According to rev-vdW-DF2, S3 Se1 W2 [#8] (-1.2% biaxial strain in the (100) plane) (remark: doubtful) has an average electron effective mass of 0.50 mₑ.
At the r2SCAN level, Ag1 Y4 Zn1 [#123] shows a volume per atom of 27.0 Å3/atom.